arsenic at the coincidence interface joining Cu(111) to bcc Ta(110), one impurity atom per 0.78 nm², near-coincidence match of 14:10 surface cells, in-plane rotation 10.2°, misfit accommodated by straining the tantalum 3.1% and -2.7% by RPBE (remark: the same calculation in r2SCAN missed its lab check; an idealized interface, with no sites tried inside the Ta; the conductor would break within itself first) → effect of solute on work of separation, per solute atom, Rice-Wang (positive = cohesion-enhancing, negative = embrittling), Cu-side fracture surface carrying the solute -0.40 eV
zirconium at the coincidence interface joining Ru(0001) to bcc Ta(110), one impurity atom per 0.76 nm², near-coincidence match of 6:5 surface cells, in-plane rotation 19.5°, misfit accommodated by straining the tantalum 0.2% and -1.8% by r²SCAN (remark: this method missed its lab check; an idealized interface, with no sites tried inside the Ta; the conductor would break within itself first) → effect of solute on work of separation, per solute atom, Rice-Wang (positive = cohesion-enhancing, negative = embrittling), Ta-side fracture surface carrying the solute 1.06 eV, change in the Griffith work of interfacial separation due to the solute (solute on the Ta fracture surface) 0.22 J/m²
Ni at the Mo(110)/TiN(001) coincidence interface, 1 solute per 0.84 nm², 12:10 surface unit cell match, twist angle 26.2°, TiN strain -1.9% and -4.1% by RPBE (remark: the same calculation in r2SCAN missed its lab check; an idealized interface, with no sites tried inside the TiN; the fracture surfaces are metastable) → ΔW_sep per solute atom (Rice-Wang), solute on the TiN fracture surface, negative for embrittlement 2.93 eV
Cu on the Si sublattice at the coincidence-site interface of B20 CoSi(001) and O-terminated α-quartz SiO2(0001), 1 solute per 1.54 nm², 8:7 surface unit cell match, twist angle 0°, SiO2 strain 2.9% and 1.8% by GGA-PBEsol (remark: the same calculation in r2SCAN missed its lab check; an idealized interface, with no sites tried inside the SiO2; the partner has distorted; the host has moments that may be an artifact; the interface was relaxed in a higher electronic state; the conductor would break within itself first; the fracture surfaces are metastable; the bare oxygen-rich face may have a lower form) → ΔW_sep per solute atom (Rice-Wang), solute on the CoSi fracture surface, negative for embrittlement -0.67 eV
Co replacing Ru at the coincidence heterointerface of RuAl(110) and the Ta-terminated (0001) face of WC-prototype TaN, 1 solute per 1.51 nm², 6:10 surface unit cell match, twist angle 24.7°, TaN strain 1.6% and -0.5% by RPBE (remark: the same calculation in r2SCAN missed its lab check; an idealized interface, with no sites tried inside the TaN; the conductor would break within itself first) → ΔW_sep per solute atom (Rice-Wang), solute on the RuAl fracture surface, negative for embrittlement 0.07 eV
hcp-Ru STGB (11-22)[1-100] with Pt solute, one solute per 0.95 nm² of boundary area by r²SCAN (remark: only its sign was checked against measurements; the host has moments that may be an artifact) → Rice-Wang change in work of separation per solute atom, solute at its most stable site on either fracture surface (negative if embrittling) -0.70 eV, work of separation with solute minus that without, per area (solute at the most stable site of either fracture surface) -0.12 J/m²
Zr at the Σ19 (331) symmetric tilt boundary about the [1-10] axis in fcc Cu, one solute per 1.11 nm² of boundary area by RPBE (remark: only its sign in r2SCAN was checked against measurements) → effect of solute on work of separation, per solute atom, Rice-Wang (positive = cohesion-enhancing, negative = embrittling), without solute rearrangement to other surface sites 0.82 eV
Cu substituting for Si at the coincidence interface of tetragonal MoSi2(110) with Si-terminated 3C-SiC(111), 1 solute per 0.71 nm², 4:9 surface unit cell match, twist angle 0.1°, SiC strain -2% and -2.3% by r²SCAN (remark: this method missed its lab check; an idealized interface, with no sites tried inside the SiC) → ΔW_sep per solute atom (Rice-Wang), solute on the MoSi2 fracture surface, negative for embrittlement -0.61 eV, solute-induced change in the work of separation per unit area, with the solute left on the MoSi2 fracture surface -0.14 J/m²
V at the Σ5 (310)[001] symmetric tilt grain boundary in bcc Mo, one solute atom per 0.78 nm² by r²SCAN (remark: only its sign was checked against measurements) → Rice-Wang change in work of separation per solute atom, solute at its most stable site on either fracture surface (negative if embrittling) -0.08 eV, work of separation with solute minus that without, per area (solute at the most stable site of either fracture surface) -0.02 J/m²
copper substituted on an Mo site at the coincidence interface of tetragonal MoSi2(110) with titanium(0001), one impurity atom per 0.71 nm², near-coincidence match of 4:9 surface cells, in-plane rotation 0.1°, misfit accommodated by straining the titanium 2.8% and 2.5% by r²SCAN (remark: this method missed its lab check; an idealized interface, with no sites tried inside the Ti; the conductor would break within itself first) → ΔW_sep per solute atom (Rice-Wang), solute on the MoSi2 fracture surface, negative for embrittlement -0.42 eV, solute-induced change in the work of separation per unit area, with the solute left on the MoSi2 fracture surface -0.10 J/m²
Co at the Ir(111)/TiN(001) coincidence interface, 1 solute per 1.02 nm², 16:11 surface unit cell match, twist angle 4.3°, TiN strain 3.6% and 0.3% by r²SCAN (remark: this method missed its lab check; an idealized interface, with no sites tried inside the TiN) → effect of solute on work of separation, per solute atom, Rice-Wang (positive = cohesion-enhancing, negative = embrittling), Ir-side fracture surface carrying the solute -0.11 eV, change in the Griffith work of interfacial separation due to the solute (solute on the Ir fracture surface) -0.02 J/m²
Σ3 (111)[1-10] symmetric tilt grain boundary in CsCl-type NiAl with interstitial C, one solute per 0.57 nm² of boundary area by r²SCAN (remark: not checked against measurements; the fracture surfaces are metastable) → effect of solute on work of separation, per solute atom, Rice-Wang (positive = cohesion-enhancing, negative = embrittling), without solute rearrangement to other surface sites -0.23 eV, W_sep(segregated) − W_sep(clean), as-cleaved solute position -0.06 J/m², interstitial-solute surface segregation energy, bulk NiAl reference, as-cleaved solute position (negative for favorable segregation) -1.55 eV
hafnium at the coincidence-lattice interface of molybdenum (110) with the (0001) face of β-phase Si3N4, 1 solute per 1.05 nm², 15:2 surface unit cell match, twist angle 19.5°, Si3N4 strain 3.6% and 1.5% by RPBE (remark: the same calculation in r2SCAN missed its lab check; an idealized interface, with no sites tried inside the Si3N4; the fracture surfaces are metastable; the parted face has a broken bond, near which the guest sits; includes a transfer of charge that parted faces wouldn't have) → ΔW_sep per solute atom (Rice-Wang), solute on the Si3N4 fracture surface, negative for embrittlement -1.54 eV
Re impurity at the coincidence interface of (110)-oriented Mo and (0001)-oriented Ti, one impurity atom per 1.05 nm², near-coincidence match of 15:14 surface cells, in-plane rotation 0.4°, misfit accommodated by straining the titanium 1.4% and -0.6% by GGA-PBEsol (remark: the same calculation in r2SCAN missed its lab check; an idealized interface, with no sites tried inside the Ti; the partner has distorted; a lower, rearranged form isn't counted; may depend strongly on the coverage) → effect of solute on work of separation, per solute atom, Rice-Wang (positive = cohesion-enhancing, negative = embrittling), Mo-side fracture surface carrying the solute 1.69 eV
magnesium at the coherent Rh(111)//Ru(0001) interphase boundary, one impurity atom per 0.75 nm², near-coincidence match of 1:1 surface cells, in-plane rotation 0°, misfit accommodated by straining the ruthenium -0.6% and -0.6% by r²SCAN (remark: this method missed its lab check; an idealized interface, with no sites tried inside the Ru; the host has moments that may be an artifact; the conductor would break within itself first) → effect of solute on work of separation, per solute atom, Rice-Wang (positive = cohesion-enhancing, negative = embrittling), Ru-side fracture surface carrying the solute 0.10 eV, change in the Griffith work of interfacial separation due to the solute (solute on the Ru fracture surface) 0.02 J/m²
S at the coincidence interface of Cu(111) with two sheets of 2H-MoS2, 1 solute per 1.04 nm², 19:12 surface unit cell match, twist angle 6.6°, MoS2 strain -0.2% and -0.2% by r2SCAN+rVV10 (remark: the same calculation in r2SCAN missed its lab check; an idealized interface, with no sites tried inside the MoS2; includes a transfer of charge that parted faces wouldn't have) → ΔW_sep per solute atom (Rice-Wang), solute on the MoS2 fracture surface, negative for embrittlement 1.53 eV, solute-induced change in the work of separation per unit area, with the solute left on the MoS2 fracture surface 0.24 J/m²
S substituting for Cu at the coincidence interface of Al-terminated θ-CuAl2(001) with Ta-terminated WC-type TaN(0001), one solute atom per 1.08 nm², matched at 3:15 surface cells, rotated by 15°, TaN strained by 0.1% and -3.7% by RPBE (remark: the same calculation in r2SCAN missed its lab check; an idealized interface, with no sites tried inside the TaN; the fracture surfaces are metastable; may depend strongly on the coverage; the conductor would break within itself first) → ΔW_sep per solute atom (Rice-Wang), solute on the CuAl2 fracture surface, negative for embrittlement -1.82 eV
Mo occupying a Ni site at the coincidence-site-lattice Σ5 (310)[001] symmetric tilt boundary in fluorite NiSi2, one solute per 0.92 nm² of boundary area by RPBE (remark: not checked against measurements; may depend strongly on the coverage; the fracture surfaces are metastable; the cut leaves faces that lie above the crystal's plain ones) → Rice-Wang change in work of separation per solute atom, solute at its most stable site on either fracture surface (negative if embrittling) -0.07 eV
Ti solute atom at the [1-10]-axis Σ11 symmetric tilt CSL boundary on the (332) plane of fcc Al, one solute per 1.12 nm² of boundary area by RPBE (remark: only its sign in r2SCAN was checked against measurements; may depend on the cell's size) → effect of solute on work of separation, per solute atom, Rice-Wang (positive = cohesion-enhancing, negative = embrittling), without solute rearrangement to other surface sites 0.50 eV
Cl substituting for N at the (10-12) twin boundary in WC-type TaN, one solute atom per 0.69 nm² by GGA-PBEsol (remark: not checked against measurements) → Rice-Wang change in work of separation per solute atom, solute at its most stable site on either fracture surface (negative if embrittling) -4.09 eV
Mo substituting for Rh at the coincidence interface of RhAl(110) with O-terminated α-quartz SiO2(0001), one solute atom per 1.25 nm², matched at 10:6 surface cells, rotated by 0°, SiO2 strained by 0.9% and -1.1% by r²SCAN (remark: this method missed its lab check; an idealized interface, with no sites tried inside the SiO2; the partner has distorted; the conductor would break within itself first; the fracture surfaces are metastable; the bare oxygen-rich face may have a lower form) → ΔW_sep per solute atom (Rice-Wang), solute on the RhAl fracture surface, negative for embrittlement 0.64 eV, solute-induced change in the work of separation per unit area, with the solute left on the RhAl fracture surface 0.08 J/m²
interfacial Mg in the Mo(110)/N-TaN(0001) coincidence interface (N-terminated TaN, WC structure type), 1 solute per 1.05 nm², 15:14 surface unit cell match, twist angle 0.4°, TaN strain 1.4% and -0.7% by r²SCAN (remark: this method missed its lab check; an idealized interface, with no sites tried inside the TaN; the fracture surfaces are metastable) → ΔW_sep per solute atom (Rice-Wang), solute on the TaN fracture surface, negative for embrittlement -2.08 eV, solute-induced change in the work of separation per unit area, with the solute left on the TaN fracture surface -0.32 J/m²
S impurity at the coincidence interface of (111)-oriented Cu and (110)-oriented W, one impurity atom per 1.11 nm², near-coincidence match of 10:8 surface cells, in-plane rotation 5.3°, misfit accommodated by straining the tungsten -0.3% and -2.3% by r²SCAN (remark: this method missed its lab check; an idealized interface, with no sites tried inside the W; the conductor would break within itself first) → effect of solute on work of separation, per solute atom, Rice-Wang (positive = cohesion-enhancing, negative = embrittling), Cu-side fracture surface carrying the solute -1.66 eV, change in the Griffith work of interfacial separation due to the solute (solute on the Cu fracture surface) -0.24 J/m²
manganese segregated at the Mo(110)∥N-terminated wz-AlN(000-1) coincidence interface, 1 solute per 0.84 nm², 6:5 surface unit cell match, twist angle 19.5°, AlN strain 1.4% and -0.6% by GGA-PBEsol (remark: the same calculation in r2SCAN missed its lab check; an idealized interface, with no sites tried inside the AlN; includes a transfer of charge that parted faces wouldn't have) → ΔW_sep per solute atom (Rice-Wang), solute on the AlN fracture surface, negative for embrittlement -2.35 eV